Simulation summary

MnO in I-4m2, -1.5% biaxial strain in the (001) plane by DFT-LDA -> length of lattice vector a 3.221 Å, cell length c 4.329 Å, crystal density 5.246 g/cm3, average nearest-neighbor distance ⟨d<sub>NN</sub>⟩ 1.940 Å, shortest center-to-vertex distance in the O coordination polyhedron 1.940 Å, longest O–neighbour distance in the first coordination sphere 1.940 Å [experiment: unstrained MnO (Fm-3m): density = 5.39 g/cm³ (single crystal, 298 K)]
strontium scandium hafnium oxide SrSc<sub>2</sub>HfO<sub>6</sub> in Imm2, at p = 16 GPa by DFT (PBEsol) -> length of lattice vector a 5.545 Å, b-axis length 7.639 Å, cell length c 5.391 Å, crystal density 6.575 g/cm3, average nearest-neighbor distance ⟨d<sub>NN</sub>⟩ 2.018 Å, shortest center-to-vertex distance in the Sc coordination polyhedron 1.958 Å
DyEu2In3Pb2 in Cmcm by PBE+U -> length of lattice vector a 10.37 Å, b-axis length 8.423 Å, cell length c 10.91 Å
manganese cobalt tin oxide MnCoSn<sub>2</sub>O<sub>6</sub> in R3, biaxially strained by -3% in the (0001) plane by DFT (PBE) (remark: not the ground state) -> length of lattice vector a 5.227 Å, cell length c 14.71 Å, crystal density 6.402 g/cm3, average nearest-neighbor distance ⟨d<sub>NN</sub>⟩ 2.039 Å, shortest center-to-vertex distance in the O coordination polyhedron 2.022 Å, longest O–neighbour distance in the first coordination sphere 2.329 Å